| formula | symmetry | case | functional | result |
|---|---|---|---|---|
| NiAgSn2 | P21/m | -4.5% uniaxial strain along [010], other dimensions held | GGA-PBEsol | average DOS within approximately ±0.2 eV of the Fermi level 0.357 states/eV per atom; energy relative to the unstrained structure 15.68 meV per atom; axial stress under uniaxial loading (tensile positive) -6.447 GPa |
| C₁₄H₂₂CuN₄ | P1̄, triclinic | - | optB88-vdW+U | calculated band gap 1.62 eV |
| Ni₂Pd₂Pt₄Fe₁₁Mn | I4mm, tetragonal | - | GGA-PBEsol | average DOS within approximately ±0.4 eV of the Fermi level 0.990 states/eV per atom; spin polarisation near the Fermi level -24.52 %; largest single-site spin moment (m_max) 2.944 Bohr magnetons |
| IrTiLiSi | F4̄3m, cubic | - | HSE06 | volume per atom 13.0 Å3/atom |
| Hf₄TeSe₃ | C2, monoclinic | -0.8% biaxial strain in the (010) plane | r²SCAN | volume per atom 20.2 Å3/atom |
| Hf₂Ti₂O₇ | C2/m, monoclinic | - | LDA (VWN) | net spin moment 0.18 μB per atom |
| Cu₂Rh₃ | R3̄m, rhombohedral | - | r²SCAN | E_form 0.04 eV/atom |
| Au₄PdY | F4̄3m, cubic | - | SG4 | E_form -0.47 eV/atom |